Simulation summary

Q: What does r2SCAN ΔSCF give for N on O's site next to P on Ge's site in alpha-quartz GeO2 (P3121) (charge 0, atom: N with 1 P at 1.54 Å and 1 Ge at 1.76 Å, part of the defect) (remark: such values missed their lab check)?
A: The N 1s BE shift referenced to the nitrogen-on-oxygen defect with charge -1 is 1.36 eV, the N 1s BE shift due to initial-state effects, relative to the N-on-O defect at q = -1 is 0.86 eV and the core-hole screening contribution to the N 1s binding-energy shift with respect to substitutional N_O with charge -1 is 0.50 eV.